Computed values

compound, case, functional, remark, result
amorphous Ga-Zn oxide (Ga:Zn = 2:1), "Zn atom (neighbours O at 2.01, 2.02 and 2.26 Å; H at 1.66 Å; nearest metal Ga at 2.85 Å; 1.66 Å from the defect) at an O vacancy holding one H (charge 0; as H on metal; the missing O was bonded to 2 Ga and 2 Zn; nearest metals Zn at 1.9 Å, Ga at 2.0 Å, Zn at 2.4 Å, Ga at 2.4 Å and Zn at 3.4 Å)", LAK on r²SCAN geometries, not checked against measurements; a learned potential made the glass; it may ionize in a larger cell; the isotropic part lacks core polarization; this form is never the stable one in HSE06, isotropic ⁶⁷Zn hyperfine coupling constant 24.7 MHz; ⁶⁷Zn hyperfine principal value (smallest in magnitude) 18.3 MHz; principal value of A(⁶⁷Zn) with the second-largest magnitude 20.1 MHz; principal value of A(⁶⁷Zn) with the largest magnitude 35.5 MHz
amorphous In-Ga-Zn oxide (In:Ga:Zn = 1:1:4), "Zn atom (neighbours O at 1.89, 1.92 and 2.05 Å; nearest metal Ga at 2.87 Å; 2.05 Å from the defect) at an O vacancy with one H 2.5 Å away (charge 0; as H on metal; the missing O was bonded to 1 In, 1 Ga and 2 Zn; the metals nearest to the vacant site are Ga at 1.8 Å, Zn at 2.1 Å, In at 2.4 Å, Zn at 2.5 Å and Ga at 3.3 Å)", LAK on r²SCAN geometries, not checked against measurements; a learned potential made the glass; the isotropic part lacks core polarization; this form is never the stable one in HSE06, isotropic ⁶⁷Zn hyperfine coupling constant 46.7 MHz; ⁶⁷Zn hyperfine principal value (smallest in magnitude) 36.8 MHz; principal value of A(⁶⁷Zn) with the second-largest magnitude 41.3 MHz; principal value of A(⁶⁷Zn) with the largest magnitude 62.1 MHz
amorphous InGaZnO4 (a-InGaZnO4), metal with the most spin at an O vacancy holding one H (charge 0; with one electron trapped on metals), LAK on r²SCAN geometries, not checked against measurements; a learned potential made the glass; the isotropic part lacks core polarization; such forms are almost never the stable ones; some sites may ionize in a larger cell; some sites have a separate and much higher structure than the next lower charge's, "mean isotropic ⁶⁷Zn hyperfine coupling constant over 4 sites where that is Zn 318 MHz; minimum Fermi contact coupling A_iso of ⁶⁷Zn over the 4 sites where that is Zn 120 MHz; isotropic part of the ⁶⁷Zn hyperfine tensor, highest of 4 sites where that is Zn 403 MHz; 1σ scatter of the ⁶⁷Zn Fermi contact term A_iso across 4 sites where that is Zn 134 MHz"
amorphous In-Ga-Zn oxide (In:Ga:Zn = 2:1:3), "Zn atom (neighbours O at 1.95 and 2.05 Å; nearest metal Zn at 2.89 Å; 1.87 Å from the defect) with the most spin in its sphere at an O vacancy holding one H (charge 0; as H on metal; the missing O was bonded to 1 In and 2 Zn; nearest metals Zn at 1.9 Å, In at 2.2 Å, Zn at 2.2 Å, In at 2.8 Å and Zn at 3.1 Å)", LAK on r²SCAN geometries, not checked against measurements; a learned potential made the glass; it may ionize in a larger cell; the isotropic part lacks core polarization; this form is never the stable one in HSE06, isotropic ⁶⁷Zn hyperfine coupling constant 801 MHz; ⁶⁷Zn hyperfine principal value (smallest in magnitude) 791 MHz; principal value of A(⁶⁷Zn) with the second-largest magnitude 792 MHz; principal value of A(⁶⁷Zn) with the largest magnitude 820 MHz
amorphous ternary oxide containing gallium and zinc in a mole ratio of 1 to 2, "Zn atom (neighbours O at 1.96, 2.07 and 2.09 Å; H at 1.82 Å; nearest metal Zn at 2.66 Å; 1.48 Å from the defect) at an O vacancy holding one H (charge 0; as H on metal; the missing O was bonded to 4 Zn; nearest metals Zn at 1.5 Å, Zn at 1.6 Å, Zn at 1.8 Å, Zn at 2.4 Å and Zn at 3.5 Å)", r²SCAN, not checked against measurements; a learned potential made the glass; the isotropic part lacks core polarization; this form is never the stable one in HSE06, isotropic ⁶⁷Zn hyperfine coupling constant 76.7 MHz; ⁶⁷Zn hyperfine principal value (smallest in magnitude) 65.3 MHz; principal value of A(⁶⁷Zn) with the second-largest magnitude 72.9 MHz; principal value of A(⁶⁷Zn) with the largest magnitude 92.0 MHz